First-principles data

DFT (LDA) gives LaTaN2O (space group P4mm) (remark: without LO-TO splitting) a highest Γ-point phonon frequency of 685 cm⁻¹.
DFT-HSE06 predicts that CuAgSc2S3Te (space group Cm) has a formation energy from the elements of -1.17 eV atom⁻¹.